Calculated properties

1. ZrSi5N8 (space group R-3m): GFN1-xTB (tight binding) lowest optical phonon at the zone centre (negative if imaginary) 154.2 cm⁻¹
2. ordered Ge0.75Si0.25 (space group P3m1, no. 156): DFT (PBEsol) volume 22.0 Å³ per atom
3. Pd3Au3Sn2 (space group Amm2, no. 38): PET-OMat-S (machine-learned potential) (remark: without LO-TO splitting) highest zone-center phonon 157 cm⁻¹
4. GeBi2Sb2Te7 (space group P-3m1, no. 164): rev-vdW-DF2 formation energy -0.17 eV per atom
5. BeSiAs2 (space group P-6m2, no. 187): rev-vdW-DF2 volume 18.0 Å³ per atom
6. KCo3Al8O17 (space group R3m, no. 160): PBE+U formation energy -2.81 eV per atom
7. TiVO4 (space group Imm2): DFT (PBE) formation energy -2.66 eV per atom
8. CuSi2 (space group I4/mcm): PET-OMat-S (machine-learned potential) volume 14.0 Å³ per atom